Calculated properties

formula	case	functional	remark	result
initially adsorbate-free monoclinic HfO2(001) (restructured, HF uptake of 0.9 molecules nm⁻²)	surface unit cell of 1.05 nm²	HSE06//r²SCAN+rVV10	-	vacuum-referenced VBM of the slab's upper half -8.79 eV; lowest unoccupied state in the upper half of the slab, referenced to the vacuum level -2.80 eV
F-substituted rutile TiO2(110) (initially bare, 1.7 O/nm² replaced, 2 F per O)	surface unit cell of 1.15 nm²	r²SCAN+rVV10	a rebuilt layer, which a real surface needn't reach; sensitive to the slab's thickness	vacuum-referenced VBM of the slab's upper half -8.34 eV; lowest unoccupied state in the upper half of the slab, referenced to the vacuum level -5.78 eV
H-covered InP(110) at a coverage of 2.7 H atoms/nm², starting from the clean surface	surface unit cell of 1.47 nm²	r²SCAN+rVV10	this method missed its lab check on level shifts	vacuum-referenced VBM of the slab's upper half -5.35 eV; lowest unoccupied state in the upper half of the slab, referenced to the vacuum level -3.84 eV
hydroxylated MgO(111) with 13.1 bridging OH/nm², plus 2.2 adsorbed HF/nm²	surface unit cell of 0.92 nm²	r²SCAN+rVV10	a rebuilt layer, which a real surface needn't reach	vacuum-referenced VBM of the slab's upper half -5.10 eV; lowest unoccupied state in the upper half of the slab, referenced to the vacuum level -0.96 eV
β-Si3N4(0001) carrying OH at 6.0 per nm² and NH at 6.0 per nm², with 4.0 OH per nm² converted to F	surface unit cell of 1.50 nm²	HSE06//r²SCAN+rVV10	the starting surface has a lower form	vacuum-referenced VBM of the slab's upper half -7.06 eV; lowest unoccupied state in the upper half of the slab, referenced to the vacuum level -1.00 eV
structurally rearranged OH-functionalized amorphous Al2O3 surface following OH-to-Cl ligand exchange at 5.4 nm⁻²	surface unit cell of 1.11 nm²	r²SCAN+rVV10	a rebuilt layer, which a real surface needn't reach; one patch of a glass that a learned potential made	vacuum-referenced VBM of the slab's upper half -8.02 eV; lowest unoccupied state in the upper half of the slab, referenced to the vacuum level -3.75 eV
Si(100)-(2×1):H (one H on each dimer atom) with 1.7 H per nm² replaced by I	surface unit cell of 1.18 nm²	HSE06//r²SCAN+rVV10	r2SCAN+rVV10 missed its lab check on level shifts	vacuum-referenced VBM of the slab's upper half -5.83 eV; lowest unoccupied state in the upper half of the slab, referenced to the vacuum level -3.98 eV
rearranged bare (010) surface of β-Ga2O3 after chlorine replaces 0.7 oxygen atoms per square nanometer in a ratio of 2 Cl to one O	surface unit cell of 1.37 nm²	HSE06//r²SCAN+rVV10	a rebuilt layer, which a real surface needn't reach	vacuum-referenced VBM of the slab's upper half -7.62 eV; lowest unoccupied state in the upper half of the slab, referenced to the vacuum level -4.30 eV
initially bare C-type (bixbyite) In2O3(111) after 2-for-1 substitution of Cl for O at 5.1 O sites per square nanometer	surface unit cell of 1.78 nm²	HSE06//r²SCAN+rVV10	a rebuilt layer, which a real surface needn't reach	vacuum-referenced VBM of the slab's upper half -8.56 eV; lowest unoccupied state in the upper half of the slab, referenced to the vacuum level -5.18 eV
initially bare amorphous InGaZnO4, after adsorbing 12.0 H per nm²	1.16 nm² cell	HSE06//r²SCAN+rVV10	a rebuilt layer, which a real surface needn't reach; one patch of a glass that a learned potential made	vacuum-referenced VBM of the slab's upper half -5.62 eV; lowest unoccupied state in the upper half of the slab, referenced to the vacuum level -2.73 eV
a rearranged form of amorphous SiO2 with F, after adsorbing 0.7 HF per nm²	1.45 nm² cell	HSE06//r²SCAN+rVV10	a rebuilt layer, which a real surface needn't reach; one patch of a glass that a learned potential made	vacuum-referenced VBM of the slab's upper half -9.84 eV; lowest unoccupied state in the upper half of the slab, referenced to the vacuum level -2.05 eV
(0001) surface of GaN, three quarters of its topmost gallium atoms capped by OH and the remainder by H2O, following adsorption of 5.7 HF per square nanometer	surface unit cell of 1.05 nm²	r²SCAN+rVV10	a rebuilt layer, which a real surface needn't reach; the polar slab has an unscreened field; the starting surface has a lower form	vacuum-referenced VBM of the slab's upper half -7.06 eV; lowest unoccupied state in the upper half of the slab, referenced to the vacuum level -3.50 eV
AlN (0001) face bearing NH3 on one in four first-layer Al atoms and NH2 on all the others, once F has displaced 9.0 NH2/nm²	surface unit cell of 1.00 nm²	r²SCAN+rVV10	the polar slab has an unscreened field	vacuum-referenced VBM of the slab's upper half -7.69 eV
hydroxylated rutile SnO2(110), with 4.7 terminal OH and 4.7 bridging OH per nm², after replacing 7.0 OH per nm² by F	surface unit cell of 1.29 nm²	HSE06//r²SCAN+rVV10	sensitive to the slab's thickness	vacuum-referenced VBM of the slab's upper half -10.20 eV; lowest unoccupied state in the upper half of the slab, referenced to the vacuum level -6.84 eV
reorganized amorphous Ta2O5 surface with OH termination after HF adsorption to a coverage of 6.3 nm⁻²	surface unit cell of 1.27 nm²	r²SCAN+rVV10	a rebuilt layer, which a real surface needn't reach; one patch of a glass that a learned potential made	vacuum-referenced VBM of the slab's upper half -8.24 eV; lowest unoccupied state in the upper half of the slab, referenced to the vacuum level -4.18 eV